Computed values

formula  symmetry  theory  excess of the least direct gap over the band gap by DD-r2SCANH [eV]
Na2BaP4O12  P4/nbm  DD-r²SCANH with spin-orbit coupling  0.00
YCu3Te3  R-3, #148  DD-r²SCANH with spin-orbit coupling  0.43
double perovskite LiBa2ReO6  -  DD-r²SCANH with spin-orbit coupling  0.05
Li2BeF4  Fd-3m, #227  DD-r²SCANH  0.02
Sr2BC2N2(CN)  P1  DD-r²SCANH with spin-orbit coupling  0.24
CsKCdO2  C2/c  DD-r²SCANH with spin-orbit coupling  0.02
Cs3TaS4  Pnma  DD-r²SCANH with spin-orbit coupling  0.00
hemimorphite (Zn4Si2O7(OH)2·H2O)  -  DD-r²SCANH with spin-orbit coupling  0.25
Rb2Cu2TiS4  P42/mcm, #132  DD-r²SCANH with spin-orbit coupling  0.37
TiGe2O6  Pnnm, #58  DD-r²SCANH with spin-orbit coupling  0.00
BaCa2(O2)3  P63/mcm, #193  DD-r²SCANH with spin-orbit coupling  0.00